Calculations on Ba₅Mo₃Tc₂O₁₅ (R3̄m, no. 166) with DFT (r2SCAN) yield a shear elastic modulus of 91 GPa and an elastic modulus of 235 GPa.

Calculations on Fe₇(BF₄)F₂₀ (P1, no. 1) with r2SCAN+U yield a shear elastic modulus of 30 GPa and an elastic modulus of 64 GPa.

Calculations on ZnCoFe₂V₂O₁₀ (Pmn2₁, no. 31) with r2SCAN+U yield a shear elastic modulus of 41 GPa and an elastic modulus of 111 GPa.

With DFT (r2SCAN), we obtain for Cr₅Mn₄FeH₁₀ (P4/m, no. 83) a shear elastic modulus of 121 GPa and an elastic modulus of 283 GPa.

With r2SCAN+U, we obtain for CaFe₈In₄V₂O₂₄ (C2, no. 5) a shear elastic modulus of 41 GPa and an elastic modulus of 109 GPa.

Calculations on Fe2OF4 (Amm2) with r2SCAN+U yield a shear elastic modulus of 43 GPa and an elastic modulus of 115 GPa.

With DFT (PBEsol), we obtain for Mg₃NiO₄ (I4/mmm, no. 139) a shear elastic modulus of 117 GPa and an elastic modulus of 287 GPa.

Calculations on vanadyl molybdate (Cc, no. 9) with r2SCAN+U yield a shear elastic modulus of 28 GPa and an elastic modulus of 68 GPa.

With DFT (r2SCAN), we obtain for Ba2CuNiMn2N3 (Immm) a shear elastic modulus of 28 GPa and an elastic modulus of 77 GPa.

Calculations on Sb₂S (P3̄m1, no. 164) with r2SCAN+D4 yield a shear elastic modulus of 20 GPa and an elastic modulus of 50 GPa.

With DFT (r2SCAN), we obtain for Cr₂IrO₆ (P4₂/mnm, no. 136) a shear elastic modulus of 115 GPa and an elastic modulus of 301 GPa.

With DFT (r2SCAN), we obtain for Sc₃In (Pm3̄m, no. 221) a shear elastic modulus of 44 GPa and an elastic modulus of 107 GPa.

With DFT (r2SCAN), we obtain for LiIr₂B (P4/mmm, no. 123) a shear elastic modulus of 94 GPa and an elastic modulus of 243 GPa.

With r2SCAN+rVV10, we obtain for Cs2Te (P63/mmc) a shear elastic modulus of 3 GPa and an elastic modulus of 9 GPa.

Calculations on KBa₂Mn₂As₃ (Cmcm, no. 63) with DFT (r2SCAN) yield a shear elastic modulus of 20 GPa and an elastic modulus of 51 GPa.

Calculations on ReIr (Pmma, no. 51) with DFT (r2SCAN) yield a shear elastic modulus of 247 GPa and an elastic modulus of 616 GPa.

With DFT (r2SCAN), we obtain for Pa₂GeS (R3̄m, no. 166) a shear elastic modulus of 47 GPa and an elastic modulus of 125 GPa.

With r2SCAN+U, we obtain for manganese(IV) oxide (Pa3̄, no. 205) a shear elastic modulus of 161 GPa and an elastic modulus of 400 GPa.

Calculations on manganese tungsten oxide (P2/c, no. 13) with r2SCAN+U yield a shear elastic modulus of 55 GPa and an elastic modulus of 145 GPa.

Calculations on Sr₄Tc₅O₁₅ (P4/m, no. 83) with DFT (r2SCAN) yield a shear elastic modulus of 92 GPa and an elastic modulus of 238 GPa.

Calculations on Er₄MgMn (F4̄3m, no. 216) with DFT (r2SCAN) yield a shear elastic modulus of 14 GPa and an elastic modulus of 37 GPa.

Calculations on Ti2Co2NiCuInSn (Pmm2) with DFT (PBEsol) yield a shear elastic modulus of 58 GPa and an elastic modulus of 155 GPa.

With r2SCAN+rVV10, we obtain for FeIn₂Te₄ (P3̄m1, no. 164) a shear elastic modulus of 14 GPa and an elastic modulus of 36 GPa.

Calculations on BOF (Pnma) with DFT (r2SCAN) yield a shear elastic modulus of 16 GPa and an elastic modulus of 39 GPa.

With r2SCAN+rVV10, we obtain for Cu₃In₃Ga₂P₂S₆ (I4̄2m, no. 121) a shear elastic modulus of 33 GPa and an elastic modulus of 87 GPa.

Calculations on Co₄Ni₄Pd (Cmcm, no. 63) with DFT (r2SCAN) yield a shear elastic modulus of 83 GPa and an elastic modulus of 220 GPa.

Calculations on SrLa2Fe2O7 (I4mm) with r2SCAN+U yield a shear elastic modulus of 83 GPa and an elastic modulus of 212 GPa.

Calculations on kesterite Ag₂ZnSiS₄ with DFT (r2SCAN) yield a shear elastic modulus of 19 GPa and an elastic modulus of 52 GPa.

Calculations on Co₄NiGa₅ (P4/m, no. 83) with DFT (r2SCAN) yield a shear elastic modulus of 83 GPa and an elastic modulus of 217 GPa.

Calculations on Mn₂Zr₅O₁₂ (P1̄, no. 2) with r2SCAN+U yield a shear elastic modulus of 67 GPa and an elastic modulus of 178 GPa.

Calculations on AuIrSe₄ (P2/m, no. 10) (ISPIN = 1) with r2SCAN+rVV10 yield a shear elastic modulus of 40.8 GPa and an elastic modulus of 99.8 GPa.

Calculations on SrLaYHfO₆ (P2₁, no. 4) with DFT (r2SCAN) yield a shear elastic modulus of 76 GPa and an elastic modulus of 197 GPa.